Calculations on MoSc5N6(010) surface (space group C2/m, no. 12) (9.3 Å slab) with HSE06 hybrid DFT yield a WF of 2.32 eV.

Calculations on Zn3Ag2Au6(001) surface (space group C2/m, no. 12) (10.3 Å slab) with DFT (PBEsol) (remark: doubtful: this method may have relaxed the cell to another structure than the given one) yield a WF of 4.80 eV.